DFT (PBEsol) run on orthorhombic CaMg₂CdO₄ [Cmmm], under biaxial strain of +1.5% in the (001) plane (remark: doubtful: two programs disagree under PBEsol) finished: frequency of the lowest Γ-point optical mode (negative values denote imaginary frequencies) = 47.09 cm⁻¹
HSE06 hybrid DFT run on D019 Ni₃Sn, under biaxial strain of -1.6% in the (101̄0) plane finished: frequency of the lowest Γ-point optical mode (negative values denote imaginary frequencies) = 98.93 cm⁻¹